{"formula": "Si", "sg": "Fd-3m", "case": "interstitial Hf at the Lomer edge dislocation, Burgers vector 1/2⟨110⟩, line along ⟨110⟩, glide plane (001), core structure: 5/7 ring, one defect per 15.4 Å of line", "xc": "r2SCAN", "remark": "the crystal between the cell's cores is strongly sheared", "distance from Hf to its nearest atom (in the bulk, charge +1) [Å]": 2.51, "Löwdin charge of Hf (in the bulk, charge +1) [e]": 0.06, "Hirshfeld moment of Hf (in the bulk, charge +1) [μB]": 0.80}